At the r2SCAN level, GeAs4STe6 [P-3m1, #164] shows a hole mass (harmonic mean over directions) of 0.234 m_e.

At the r2SCAN+D4 level, magnesium gallate [Cmcm, #63] (remark: doubtful) shows a hole mass (harmonic mean over directions) of 1.546 m_e.

According to LDA, In2SnTe5 [P1] (remark: doubtful: the gap is so narrow that the bands may be inverted) has a hole mass (harmonic mean over directions) of 0.247 m_e.

According to r2SCAN, Al7P2As2Sb3 [R3m, #160] has a hole mass (harmonic mean over directions) of 0.304 m_e.

At the r2SCAN level, Li2Ag2TiS4 [I-42m, #121] shows a hole mass (harmonic mean over directions) of 0.800 m_e.

According to PBEsol, KLiPtF6 [P312, #149] (remark: doubtful) has a hole mass (harmonic mean over directions) of 6.774 m_e.

At the PBEsol level, MgGa2S2Te2 [C2] shows a hole mass (harmonic mean over directions) of 0.293 m_e, a shear modulus (Hill average) of 18.45 GPa, a Young's modulus (Hill average) of 47.15 GPa, a Poisson's ratio (Hill average) of 0.278 and a longitudinal speed of sound in a polycrystal of 3.721 km/s.

According to WC, YScIn2N4 [I-4m2, #119] (remark: doubtful) has a hole mass (harmonic mean over directions) of 0.828 m_e.

At the vdW-DF level, Cs3KAu2P2 [Pm, #6] shows a hole mass (harmonic mean over directions) of 1.448 m_e.

According to PBEsol, KBaSrO6I [R3, #146] (remark: doubtful) has a hole mass (harmonic mean over directions) of 3.729 m_e.

According to LDA, CsNa2BN2 [I4/mmm, #139] (remark: doubtful) has a hole mass (harmonic mean over directions) of 2.776 m_e.

According to r2SCAN, LiYPdGe [F-43m, #216] has a hole mass (harmonic mean over directions) of 0.214 m_e.